First-principles data

RPBE//r²SCAN+rVV10 predicts that an inhibitor layer of chlorotrimethylsilane (bound by SiMe3Cl → SiC3H8Cl* + ½ H2) on bare Ru(0001) surface (surface cell area 1.57 nm²) (remark: r2SCAN+rVV10 missed its lab check on layers' densities and losses) has a reaction energy per added molecule from 0 to 0.6 per nm² of 0.76 eV. ωB97X-D3(BJ) gives the gas-phase protolysis MoOCl4 + CH3OH → MoO(CH3O)Cl3 + HCl a S(products) − S(reactants) at 298 K and 1 bar of -14.1 J/(mol K) and a ΔZPVE from reactants to products of -8.9 kJ mol⁻¹. ωB97M-V//PBE0-D3(BJ) predicts that the gas-phase reaction Y(SiH3)Cl2 → YCl2 + SiH3 (remark: not checked against measurements) has a bond dissociation energy at 298 K (as an enthalpy) of 244.1 kJ mol⁻¹, a Gibbs free energy of reaction at 298 K and 1 bar of 205 kJ mol⁻¹, a Gibbs free energy of reaction at 500 K and 1 bar of 176 kJ mol⁻¹ and a Gibbs free energy of reaction at 700 K and 1 bar of 148 kJ mol⁻¹. DD-RSH-CAM predicts that a C-for-Y substitution in Al3YN4 [Cm] (atomically ordered alloy) has a shortest C–N bond length, q = +1 of 1.37 Å, a C displacement from the ideal lattice site, charge state +1 of 0.81 Å, a shortest C–N bond length, q = -1 of 1.35 Å and a C displacement from the ideal lattice site, charge state -1 of 1.32 Å. HSE06 ΔSCF predicts that an N atom (bonded to 3 Si at 1.72 to 1.80 Å; 3.0 Å from the defect's centre; 4.2 Å into the amorphous Si3N4 from the interface at the Ga face (0001) of GaN) at an N vacancy (charge -1; 5.1 Å into the amorphous Si3N4 from the interface at the Ga face (0001) of GaN) in a stack of polar-oriented GaN with Si3N4 overlayers (remark: atoms' shifts narrowly missed their lab check; one small model of the interface; includes a wider rearrangement of the stack) has a XPS binding-energy shift of N 1s from the same atom's defect-free value of -0.94 eV. transition-state theory on optB88-vdW//r²SCAN+rVV10 predicts that the reaction O-H* + RuO4 → O-RuO3(OH)* at a full inhibitor layer of pivalic acid (bound by tBuCOOH + OH* → C5H9O2* + H2O; 2.8 per nm²) on a-SiO2 with an OH site density of 4.1 sites/nm² (surface cell area 1.45 nm², p = 10 Pa) (remark: not checked against measurements; one patch of a glass that a learned potential made; the product can fall back, so it assumes a further step that takes 1 s; the slab has a lower form; with estimated vibrations) has a log10 of the net rate per site in s⁻¹ at 150 °C, ignoring competing reactions of -19.4, a log10 of the net rate per site in s⁻¹ at 250 °C, ignoring competing reactions of -18.0 and a log10 of the net rate per site in s⁻¹ at 350 °C, ignoring competing reactions of -17.0. r²SCAN gives interstitial H in amorphous In-Ga oxide (In:Ga = 1:2) (mean over O sites bonded to 2 In + 1 Ga) (remark: a learned potential made the glass; not checked against measurements) an energy relative to the average O site, charge +1 of -0.18 eV. HSE06 on r²SCAN geometries predicts that a Zn atom (bonded to 4 O at 1.94 to 2.00 Å) (the lower in coupling of 2 such) in amorphous In-Ga-Zn oxide (In:Ga:Zn = 3:1:2) (defect-free, quenched sample 2) (remark: such values missed their lab check; a learned potential made the glass) has a C_Q(⁶⁷Zn) of 6.2 MHz. rev-vdW-DF2 with HSE06 band edges predicts that a Cl-for-O substitution in ceria (CeO2) (Δμi = 0 for all elements, relative to the elemental phases) (remark: not checked against measurements) has a formation energy with the Fermi level at midgap of 2.56 eV and a most stable charge state with the Fermi level at midgap of 1 e. LDA predicts that barium-doped HfO2 in the polar Pca2_1 phase, Ba on 3.12% of cation sites with compensating V_O on 1.56% of O sites ((111) layer under equibiaxial strain of -1%, one Hf31BaO63 special quasi-random cell, domain-wall-free switching through Pbcm with oxygen displaced across the cation layers) (remark: not checked against measurements) has a polarization switching barrier of 148.0 meV per formula unit, an energy offset of the reversed-polarization state from the starting state, without dopant migration of -2.7 meV per formula unit and a spontaneous polarisation along c, taken as half the switched charge of 63.3 μC cm⁻². LAK on r²SCAN geometries predicts that a Zn atom (bonded to 4 O; to 5 O without the defect; 2.09 Å from the defect) at an O vacancy (charge +2; the missing O was bonded to 3 In and 1 Zn; nearest metals Zn at 2.1 Å, In at 2.4 Å, In at 2.7 Å, In at 2.8 Å and Ga at 3.2 Å) in a-In–Ga–Zn–O with cation ratio In:Ga:Zn = 4:1:1 (remark: such values missed their lab check; a learned potential made the glass; includes a lasting rearrangement of the glass) has a C_Q(⁶⁷Zn) of 20.1 MHz. transition-state theory on rev-vdW-DF2//r²SCAN+rVV10 gives the reaction Ge2H6(g) → GeH3* + GeH3* (dissociative adsorption) at the two atoms of one dimer (bare Si and bare Si) on otherwise H-covered Si0.25Ge0.75(001)-2×1 (2.51 nm² cell) (remark: r2SCAN+rVV10 missed its lab check on barriers; a lower path may exist; one random arrangement of the alloy) a log10 of the reaction rate per free site in s⁻¹ from the gas at 1 Torr and 300 °C of 0.1, a log10 of the reaction rate per free site in s⁻¹ from the gas at 1 Torr and 400 °C of 0.3, a log10 of the reaction rate per free site in s⁻¹ from the gas at 1 Torr and 500 °C of 0.5, a log10 of the rate coefficient in s⁻¹ for crossing the barrier out of the adsorbed state at 300 °C of 7.2, a log10 of the rate coefficient in s⁻¹ for crossing the barrier out of the adsorbed state at 400 °C of 8.0 and a log10 of the rate coefficient in s⁻¹ for crossing the barrier out of the adsorbed state at 500 °C of 8.5. LAK on r²SCAN geometries predicts that a Zn atom (bonded to 4 O; 2.02 Å from the defect) at an O vacancy (charge +2; the missing O was bonded to 2 In and 1 Zn; nearest metals In at 1.9 Å, Zn at 2.0 Å, In at 2.2 Å, In at 3.0 Å and In at 3.2 Å) in amorphous In-Zn oxide (In:Zn = 5:1) (remark: such values missed their lab check; a learned potential made the glass; the structure isn't a minimum in HSE06) has a C_Q(⁶⁷Zn) of -25.3 MHz. transition-state theory on HSE06-D3(BJ)//r²SCAN+rVV10 predicts that MoCl5 adsorbed on wurtzite CoO(0001) with 5.7 bridging OH per nm² (a model of native cobalt oxide) (surface cell area 1.40 nm²) (remark: not checked against measurements; includes a rearrangement of the surface) has an Arrhenius activation energy of molecular desorption at 250 °C of 4.56 eV, a log10 of the molecular desorption rate constant in s⁻¹ at 150 °C of -36.7, a log10 of the molecular desorption rate constant in s⁻¹ at 250 °C of -26.4, a log10 of the molecular desorption rate constant in s⁻¹ at 350 °C of -19.3 and a log10 of the molecular desorption rate constant in s⁻¹ at 450 °C of -14.3. HSE06 + one-dimensional multiphonon theory gives a substitutional Cu atom in diamond cubic Si [Fd-3m] (spin state with total moment 1 μB for defect charge 0 and 0 μB for defect charge -1) (remark: the spin is unsure; a lower electronic state was found; the carrier changes its orbital on the way; from an extrapolated curve; such values missed their lab check badly, and real capture can be far faster) an electron capture cross section by direct multiphonon emission at 300 K for the defect in charge state 0 of 1.3e-19 cm², an electron capture cross section by direct multiphonon emission at 150 K for the defect in charge state 0 of 1.4e-21 cm², an electron capture cross section by direct multiphonon emission at 450 K for the defect in charge state 0 of 1.5e-18 cm², an electron trapping coefficient at 300 K via direct multiphonon emission, trap charge state 0 prior to capture of 2.7e-12 cm³/s and an activation energy of the electron capture cross-section near 300 K, charge state 0 of 0.17 eV. harmonic transition-state theory on optB88-vdW//rev-vdW-DF2 predicts that the reaction TiCpCl* → Ti(Cp)* + Cl* on Si-terminated TiSi(210) (axes b < c < a) (remark: the same calculation in rev-vdW-DF2 missed its lab check on barriers) has a log10 of the forward rate coefficient in s⁻¹ at 200 °C of 3.8, a log10 of the forward rate coefficient in s⁻¹ at 300 °C of 5.6, a log10 of the forward rate coefficient in s⁻¹ at 400 °C of 6.8 and a log10 of the reverse rate constant in s⁻¹ at 300 °C, per site at unit coverages of 13.1.